Simulation summary

Task: estimate the HSE06 result for TiPtSe$_{2}$Te$_{2}$ in P$\bar{3}$m1 (at 2 GPa).
Answer: total magnetic moment per atom 0.04 Bohr magnetons per atom